First-principles data

GGA-PBEsol gives the band of the rock of CH3 bonded to C (the lower in wavenumber of 2 such; one mode per cell) at the reacting site after the step O-H* + Hf(MeCp)2Me(OMe) → O-Hf(MeCp)Me(OMe)* + MeCpH on OH-terminated α-cristobalite SiO<sub>2</sub>(101) with 4.9 single Si-OH groups per nm² (1.6 nm² surface cell) (remark: not checked against measurements; the product may have lower forms) an infrared intensity (per cell, field normal to the surface) of 0.1 km/mol.
GGA-PBEsol gives the band of the rock of NH2 bonded to Hf (one mode per cell) at the reacting site after the step N-HfCl2(NH2)* + NH3 → N-HfCl(NH2)2* + HCl (earlier: HfCl4 binds at N-H and loses Cl as HCl, then NH3 replaces the grafted group's Cl with NH2, releasing HCl) on β-Si<sub>3</sub>N<sub>4</sub>(0001) surface terminated with 6.0 NH<sub>2</sub> and 6.0 NH per nm² (1.5 nm² surface cell) (remark: not checked against measurements; the product may have lower forms; less sure, as it couples to atoms that were held) an infrared intensity (per cell, field normal to the surface) of 2.0 km/mol.